Simulation summary

DFT-r2SCAN run on MnTa2O6 (space group C2/m) finished: average distance from the Ta site to its 4 nearest neighbors = 1.906 Å
DFT-r2SCAN run on GeTaSi2C3Sn (space group #8) finished: average distance from the Ta site to its 4 nearest neighbors = 2.280 Å